When an In atom (neighbours O at 2.11, 2.12, 2.18 and 2.47 Å; H at 1.76 Å; nearest metal Zn at 3.30 Å; 1.76 Å from the defect) at an O vacancy holding two H (charge 0; as two H on metals; the missing O was bonded to 1 In, 1 Ga and 2 Zn; nearest metals Ga at 1.9 Å, Zn at 2.2 Å, In at 2.4 Å, Zn at 2.5 Å and Ga at 3.5 Å) in amorphous InGaZnO4 (cooled at 3 K/ps) is calculated with LAK ΔSCF on r²SCAN geometries (remark: not checked against measurements; a learned potential made the glass), the ΔBE(In 3d) relative to the In mean in the defect-free film is -0.04 eV.